MgCd7O8 in P3m1
functional: HSE06 + SOC
S_undoped(900 K): -663 μV/K

Li2B3O4F3 in P212121, at 300 K
functional: r2SCAN
four-phonon scattering as a percentage of all scattering of heat-carrying phonons: 11
percent of lattice heat conduction due to interband phonon tunneling: 33

Hf4Ni3Ir in Pm, 193Ir Mössbauer spectrum
functional: r2SCAN
electric quadrupole splitting at the iridium nucleus: 3.64 mm/s
principal EFG component Vzz at the Ir site: 21.2 ×10²¹ V/m²
quadrupole asymmetry parameter for iridium: 0.84

KTP-type KSnO5P, Sb replacing Sn (Sb_Sn), 4a (0.25, 0.75, 0.8)
functional: DD-RSH-CAM
E(+/-) - E_VBM: 6.05 eV
E_CBM - E(+/-): 1.75 eV